Calculated properties

cubic Ta in Im-3m, no. 229, lanthanum diffusion via vacancies, substituting for Ta, as a complex with a vacant Ta site by r2SCAN -> Q_Bader(La), lowest-energy state 0.39 e, La magnetic moment in the lowest-energy configuration 0 μB, relaxation volume Ω_rel of the lowest-energy state 0.9 Å³, d_min(La-Ta) in the lowest-energy configuration 2.81 Å